Computed values

MnCoNi4 (Pmm2), at 5 GPa by MEAM (force field) => wavenumber of the lowest-lying optical phonon at the Brillouin zone centre (negative if imaginary) 111.0 1/cm
CoCu2In2 (P3m1), at 4 GPa by PET-OMat-S (machine-learned potential) => wavenumber of the lowest-lying optical phonon at the Brillouin zone centre (negative if imaginary) 107.8 1/cm
Li2TlPO4 (I-42m), -0.5% strain applied along the [100] axis by GGA-PBEsol => wavenumber of the lowest-lying optical phonon at the Brillouin zone centre (negative if imaginary) 67.43 1/cm
Cs5H3F2 (C2/m), ε_biax = +2.4% in the (001) plane, all other strains zero by GGA-PBEsol => wavenumber of the lowest-lying optical phonon at the Brillouin zone centre (negative if imaginary) 29.70 1/cm, ⟨ε∞⟩ 2.849, polarization-averaged long-wavelength refractive index 1.688